Computed values

1. OH-terminated α-cristobalite SiO2(101) with 4.9 single Si-OH groups per nm², band of the bend of OH bonded to Ru and Si (one mode per cell) at the reacting site before the step O-Ru(EtCp)* + N2H4 → O-Ru(NHNH2)* + EtCpH (earlier: Ru(EtCp)(dmpd) binds at O-H and loses dmpd as Hdmpd; dmpd = 2,4-dimethylpentadienyl), 1.6 nm² supercell: PBEsol (remark: not checked against measurements; another conformer than in r2SCAN+rVV10; rough, from few k-points) integrated IR absorption intensity per cell, summed over both in-plane polarisations 95 km/mol